Computed values

quartz (SiO2) (No. 154), oxygen divacancy (v_O–v_O), total magnetization (μB): 0 for q = 0, 1 for q = -1, metastable minimum for q = 0; DFT (r2SCAN) (remark: such energies were too low in their lab check); vertical excitation energy from the defect level to the CBM, initial charge state -1 2.00 eV; vertical optical emission energy, defect to valence band, charge -1 before capture 4.61 eV
rs-GaN with 25 cation% Be and 25 cation% Si, fully relaxed Ga24Be12Si12N48 supercell, one special quasi-random structure; r²SCAN+rVV10; effective coordination number (ECN) of Ga 5.3; average bond length of Ga 2.056 Å; effective coordination number (ECN) of Si 5.3; average bond length of Si 1.887 Å; effective coordination number (ECN) of Be 3.1; average bond length of Be 1.716 Å
amorphous In-Zn oxide (In:Zn = 2:1), In atom (bonded to 5 O; 3.64 Å from the defect) at interstitial H (charge +1; as a hydroxyl; nearest metals Zn at 2.4 Å, In at 2.6 Å, Zn at 2.8 Å, In at 2.9 Å and In at 2.9 Å); DFT (r2SCAN) (remark: such values missed their lab check, which had only other elements; a learned potential made the glass); quadrupole coupling constant C_Q of ¹¹⁵In 343 MHz; asymmetry parameter η of the electric field gradient tensor 0.33
a-Si3N4 with 4.3 NH2/nm² and 4.3 NH/nm², etch step (*N)3SiF + HCl(g) → (*N)2SiClF + *NH (HCl breaking the Si-N back bond), reacting Si: initial d(Si-F) = 1.60 Å, d(Si-N) = 1.73, 1.76, 1.78 Å, 1.73 Å bond broken, 1.16 nm² supercell; HSE06-D3(BJ)//r²SCAN+rVV10 (remark: not checked against measurements; one patch of a glass that a learned potential made; one site of one small amorphous model; the surface is metastable, as it has a lower form); reaction energy from separated reactants to product at the most favorable site found -1.40 eV
zinc-blende GaAs, Ga-Li pair (Ga_As–Li_i), charge 0, Cs but nearly C3v symmetry, local vibrational mode: the highest of 4, mainly a stretch of Ga-Li; RPBE at r²SCAN's lattice; harmonic frequency calculated in the 64-atom host supercell with one k-point 401 cm⁻¹
alpha-Al2O3, As incorporated on the Al sublattice (As_Al), net spin moment: 0 μB for charge -2, 1 μB for charge -3; DD-r²SCAN (remark: one charge is never the lowest (negative U); such values missed their lab check); Franck–Condon shift d_FC in charge state -2, from the geometry of charge state -3 2.16 eV; electron–phonon coupling strength (Huang–Rhys factor) in charge state -2, from the geometry of charge state -3 49; energy of the effective phonon mode at charge -2, 1D configuration coordinate for the -2/-3 transition 39 meV; Franck–Condon shift d_FC in charge state -3, from the geometry of charge state -2 2.27 eV; electron–phonon coupling strength (Huang–Rhys factor) in charge state -3, from the geometry of charge state -2 54; energy of the effective phonon mode at charge -3, 1D configuration coordinate for the -2/-3 transition 37 meV
boron-doped InP (F-43m) with a dopant concentration of 6.1×10²⁰ atoms/cm³ (3.12% of the indium replaced), r2SCAN+rVV10 cell dimensions of the dopant-free crystal, periodic dopants in the neutral charge state, local point group -43m; DFT (r2SCAN) (remark: not checked against measurements); mean B nearest-neighbour bond length 2.094 Å; B displacement from the substitutional site 0.00 Å; mean radius R_1 of the replaced atom's first coordination shell in the dopant-free host 2.549 Å
GaSb(110) surface without adsorbates, reaction NH3(g) → NH2* + H* (dissociative adsorption; NH2 goes to the Ga atom and H to the Sb atom) at two bonded surface atoms (bare Ga and bare Sb), 1.58 nm² slab cell; r²SCAN+rVV10; ZPE correction to the activation barrier, relative to the adsorbed state -0.25 eV; zero-point energy correction to the transition-state energy relative to the separated reactants -0.13 eV; ZPE correction to the adsorption energy of the unreacted adsorbed state 0.12 eV; ΔZPE of reaction (separated reactants → product) -0.08 eV